First-principles data

At the DFT (r2SCAN) level, CaZn2As2 (space group P-3m1) shows a Frohlich constant for electrons of 0.438, a binding energy of the electron polaron of 13 meV, an effective mass of the electron polaron of 0.22 m0, a hole Fröhlich parameter αh of 0.462, a h⁺ polaron binding energy of 14 meV and an effective mass of the hole polaron of 0.33 m0.
According to r2SCAN+SOC, CB electrons in SnSrBa2S4 (space group No. 74) has a Seebeck coefficient α for a doping density of 1e+18/cm³ at 300 K of -407 uV/K, a Seebeck coefficient α for a doping density of 1e+19/cm³ at 300 K of -218 uV/K, a Seebeck coefficient α for a doping density of 1e+20/cm³ at 300 K of -95 uV/K and a Seebeck coefficient α for a doping density of 1e+21/cm³ at 300 K of -43 uV/K.
At the DFT (r2SCAN) level, Al3GaAs4 (space group No. 215) shows a strongest infrared line wavenumber of 354 cm-1, an integrated intensity of the strongest infrared absorption band of 1651 km/mol, a combined IR intensity of all vibrational modes of 2433 km/mol and a highest polar LO phonon frequency of 395 cm-1.
According to DFT (r2SCAN), Ca4MgSi2N6 (space group Fddd) (at 300 K) has a third-order force as a percentage of the second-order force for classical thermal displacements of 14, a 100 × τ_4ph⁻¹/τ_total⁻¹ for heat-carrying modes of 16 and a wave-like tunneling share of κL in percent of 19.
According to DFT (r2SCAN), ordered Hf0.25Ti0.75N (space group No. 65) has an electron-phonon coupling parameter λep of 0.82, a percentage of the electron-phonon coupling constant λ from the three lowest branches of 23 %, a superconducting transition temperature of 12 K, a superconducting critical temperature Tc (anisotropic calculation) of 13 K, a Tc^McMillan of 13 K and a superconducting transition temperature from the Allen–Dynes formula of 14 K.
According to r2SCAN and HSE06, Gd3La5O12 (space group No. 1) (remark: signs depend on the cell's orientation) has a piezoelectric stress constant (e31) of -0.03 C/m2, a piezoelectric stress constant (e32) of -0.04 C/m2, a piezoelectric stress constant (e33) of -0.06 C/m2, a piezoelectric stress constant (e34) of -0.01 C/m2, a piezoelectric stress constant (e35) of -0.01 C/m2 and a piezoelectric stress constant (e36) of -0.01 C/m2.
At the r2SCAN+rVV10 level, Pt2IrO6 (space group C2/m) (at 600 K) shows a cutoff frequency for 50% of the phonon heat transport of 121 cm-1 and a cutoff frequency for 90% of the phonon heat transport of 210 cm-1.
According to r2SCAN+rVV10, CaSrBa2S4 (space group No. 10) (temperature: 600 K) has a lattice contribution to the thermal conductivity of 2.3 W/mK, an isotopically pure lattice thermal conductivity of 2.3 W/mK, a lattice thermal conductivity κL for 100 nm grains of 1.5 W/mK, a thermal diffusivity of the lattice of 1.6 mm²/s, a volumetric specific heat at constant volume of 1.42 MJ/(m³ K) and a heat-capacity-weighted anharmonic linewidth-to-frequency ratio in percent of 4.6.